Simulation summary

We ran PBEsol on diffusion of the Si self-interstitial along the (113) twin boundary in C54 TiSi2 (a, b, c in order of increasing length) (remark: not checked against measurements; may depend on the cell's width) and found that its migration energy along [1-10] is 0.44 eV, its in-plane diffusion barrier normal to [1-10] is 0.44 eV, its excess migration barrier over bulk for the easiest direction is 0.35 eV and its migration barrier in the easiest direction minus the bulk's, plus the segregation energy is -1.52 eV.